AuNaC2 in P4/mmm, no. 123, (001) biaxial strain, ε = -1% by DD-RSH-CAM → calculated band gap 2.7 eV
Au5La in F-43m, no. 216 by vdW-DF-C09 → calculated band gap 0.0 eV
Ta3SBr7 in Cm, no. 8, [010] axis strained by +3%, remaining dimensions unchanged by HSE06+D3(BJ) → calculated band gap 1.6 eV
Cd2K2STeSe in Cm, no. 8 by GGA-PBEsol → calculated band gap 1.3 eV
ULi6O6 in R-3m, no. 166 by HSE06 → calculated band gap 4.1 eV
CoIrZrMg in P4/nmm, no. 129 by r²SCAN → calculated band gap 0.0 eV
AlGaMgSe2TeS in P1, no. 1, ordered P1 structure with 100% unlike-atom pairs by HSE06 → calculated band gap 2.9 eV
SnCdAg2Se2Te2 in C2, no. 5 by r²SCANh → calculated band gap 0.7 eV